Computed values

According to rev-vdW-DF2, the band of the symmetric C-H stretch of CH3 bonded to In (2 modes per cell) at the reacting site after the step O-SiMe3* + InMe3 → O-InMe2* + SiMe4 (earlier: SiMe3(NMe2) binds at O-H and loses NMe2 as HNMe2) on hydroxylated (101) face of α-cristobalite SiO₂ with 4.9 OH nm⁻² present as single silanols (computational cell 1.6 nm² in area) (remark: the product may have lower forms) has a mean length of the stretching bonds of 1.099 Å. At the r²SCAN+rVV10 level, the band of the antisymmetric C-H stretch of CH3 bonded to C (mixed with the C-H stretch of CH bonded to two C and two Mo; one mode per cell) at the reacting site after the step Pt(MeCp)Me3 → Pt(MeCp)Me2* + Me* on bare Mo(110) (1.1 nm² cell) (remark: other bonds also changed, which the equation doesn't show; the product may have lower forms) shows a mean length of the stretching bonds of 1.094 Å, a Cartesian force constant between the bond's two atoms (along the bond) of 29.6 eV/Å² and a share of the named motion in the band of 72 %. According to rev-vdW-DF2, the band of the Si-O stretch of O bonded to Mo and Si (mixed with the symmetric Mo-O stretch of O bonded to Mo and Si; the higher in wavenumber of 2 such; one mode per cell) at the reacting site after the step O-H* + O-MoO2Cl* → (O)2MoO2* + HCl (earlier: MoO2Cl2 binds at O-H and loses Cl as HCl) on Si(100)-(2×1), with one OH and one H on each dimer, and every OH on the same side of the row (1.2 nm² cell) (remark: the product may have lower forms) has a mean length of the stretching bonds of 1.704 Å. At the r²SCAN+rVV10 level, the band of the Hf-Cl stretch of Cl bonded to Hf (mixed with the antisymmetric Hf-O stretch of OH bonded to two Hf; one mode per cell) at the reacting site after the step O-H* + HfCl4 → O-HfCl3* + HCl on HfO₂ (amorphous, surface OH: 6.7 nm⁻²) (computational cell 1.2 nm² in area) (remark: one small patch, and a learned potential made the glass; the product may have lower forms) shows a mean length of the stretching bonds of 2.351 Å and a Cartesian force constant between the bond's two atoms (along the bond) of 13.4 eV/Å².